Calculated properties

Ni9Ge2S2 [I-4m2] / r2SCAN / real part of the dielectric function at 633 nm -13 / dielectric loss factor ε″ at 633 nm wavelength 23
monoclinic C5H4NO3PSn [P21/c, No. 14] / r2SCAN+rVV10 / avg. Bader vol. (N) 13.8 Å3 / avg. Bader vol. (H) 6.6 Å3 / avg. Bader vol. (Sn) 26.1 Å3 / avg. Bader vol. (C) 11.1 Å3 / avg. Bader vol. (P) 3.3 Å3 / avg. Bader vol. (O) 16.3 Å3
monoclinic AgSrBa [C2/m, No. 12] / r2SCAN / magnitude of the Sr quadrupole coupling constant 15.3 MHz / frequency of the uppermost Sr NQR line 2.55 MHz / electric field gradient Vzz at Ag 0.96 ×10²¹ V/m² / η of the EFG at Ag 0.96
hexagonal TiSm3Sb5 [P63/mcm, No. 193] / r2SCAN+rVV10 / real part of the dielectric function at 633 nm 5.4 / dielectric loss factor ε″ at 633 nm wavelength 23
WPd4Ag [Pmmm] / r2SCAN / avg. Bader vol. (W) 14.1 Å3 / avg. Bader vol. (Pd) 15.5 Å3 / avg. Bader vol. (Ag) 15.5 Å3
monoclinic WCoCa2O6 [C2/m, No. 12] / r2SCAN+U / C46 -0.5 GPa
orthorhombic V3SiC [Pnma, No. 62] / r2SCAN / atomic volume 11.4 Å³ per atom
cubic Al2CuFe [Fm-3m, No. 225] / r2SCAN (remark: metallic, and in good metals electrons carry most of the heat) / ratio of bulk to shear moduli (K/G) 1.65 / P-wave velocity VP 6.60 km/s / shear-wave speed cs 3.82 km/s / Debye velocity 4.24 km/s / Debye temperature θD 543 K / lower limit of lattice thermal conductivity 1.5 W/m-K